- NbZrN (No. 129): PBEsol mean surface energy of the equilibrium shape 2.105 J/m², share of the equilibrium shape on its main form of face 41 %, flatness of the equilibrium shape 1.03, elongation of the equilibrium shape 1, sphericity of the equilibrium shape 0.88, formation energy of a 5 nm particle -0.990 eV per atom
- Pd5TiSi (No. 123): PBEsol mean surface energy of the equilibrium shape 1.863 J/m², flatness of the equilibrium shape 1.04, elongation of the equilibrium shape 1, sphericity of the equilibrium shape 0.94, formation energy of a 5 nm particle -0.508 eV per atom
- Zr7Sc (No. 187): r2SCAN mean surface energy of the equilibrium shape 1.77 J/m², share of the equilibrium shape on its main form of face 47 %, flatness of the equilibrium shape 1, elongation of the equilibrium shape 1.06, sphericity of the equilibrium shape 0.97, formation energy of a 5 nm particle 0.318 eV per atom
- Fe8Al2Si (R-3m): r2SCAN mean surface energy of the equilibrium shape 2.20 J/m², flatness of the equilibrium shape 1, elongation of the equilibrium shape 1.01, sphericity of the equilibrium shape 0.96, formation energy of a 5 nm particle 0.008 eV per atom
- ordered ZnTe0.5S0.5 (No. 122): r2SCAN+rVV10 mean surface energy of the equilibrium shape 0.52 J/m², share of the equilibrium shape on its main form of face 66 %, flatness of the equilibrium shape 1.01, elongation of the equilibrium shape 1, sphericity of the equilibrium shape 0.91, formation energy of a 5 nm particle -0.617 eV per atom
- RbY3Pt8 (R3m): PBEsol mean surface energy of the equilibrium shape 1.22 J/m², share of the equilibrium shape on its main form of face 27 %, flatness of the equilibrium shape 1.28, elongation of the equilibrium shape 1, sphericity of the equilibrium shape 0.94, formation energy of a 5 nm particle -0.643 eV per atom
- Ga4In2O9 (No. 12): r2SCAN mean surface energy of the equilibrium shape 0.91 J/m², share of the equilibrium shape on its main form of face 48 %, flatness of the equilibrium shape 2.01, elongation of the equilibrium shape 1.127, sphericity of the equilibrium shape 0.80, formation energy of a 5 nm particle -1.901 eV per atom
- SnIn2ZnSb4 (No. 82): r2SCAN+rVV10 mean surface energy of the equilibrium shape 0.63 J/m², share of the equilibrium shape on its main form of face 40 %, flatness of the equilibrium shape 1, elongation of the equilibrium shape 1.01, sphericity of the equilibrium shape 0.96, formation energy of a 5 nm particle 0.023 eV per atom
- PtZr3N (No. 63): r2SCAN mean surface energy of the equilibrium shape 1.978 J/m², share of the equilibrium shape on its main form of face 30 %, flatness of the equilibrium shape 1.04, elongation of the equilibrium shape 1.05, sphericity of the equilibrium shape 0.95, formation energy of a 5 nm particle -1.091 eV per atom
- GaMgAgSe3 (No. 122): r2SCAN+rVV10 mean surface energy of the equilibrium shape 0.55 J/m², share of the equilibrium shape on its main form of face 55 %, flatness of the equilibrium shape 1, elongation of the equilibrium shape 1.11, sphericity of the equilibrium shape 0.91, formation energy of a 5 nm particle -0.704 eV per atom
- Nb2S (No. 129): r2SCAN mean surface energy of the equilibrium shape 0.303 J/m², share of the equilibrium shape on its main form of face 84 %, flatness of the equilibrium shape 11.80, elongation of the equilibrium shape 1, sphericity of the equilibrium shape 0.41
- Zr5As2Te4 (No. 12): r2SCAN+D4 mean surface energy of the equilibrium shape 0.67 J/m², share of the equilibrium shape on its main form of face 41 %, flatness of the equilibrium shape 1.44, elongation of the equilibrium shape 1.03, sphericity of the equilibrium shape 0.84, formation energy of a 5 nm particle -1.033 eV per atom